Compound & Symmetry & Theory & Remark & Largest atomic moment [μB] & Magnetisation [T] & Lead of parallel spins over the best other order [meV per magnetic atom] \\
\hline
(H3O)Fe(AsF6)2F & Pnma & r2SCAN+U+rVV10 & - & 3.36 & 0.00 & -20 \\
monoclinic O$_5$Y$_4$ & P2 & r2SCAN+rVV10 & the magnetic order is undecided & 0.70 & 0.02 & 0.0 \\